Computed values

Task: estimate the rev-vdW-DF2 result for COOH* → CO₂* + H* on Rh(211) precovered with 5.6 CO/nm² (supercell area of 1.07 nm²) (remark: the barrier may be too high, as the path starts above the reactants' lowest state).
Answer: O-H distance in the transition state (breaking bond) 1.38 Å, magnitude of the transition state's imaginary frequency (rigid slab) 990 cm-1, net Bader charge on the adsorbate in the transition state -0.42 e and zero-point correction to the forward barrier -0.22 eV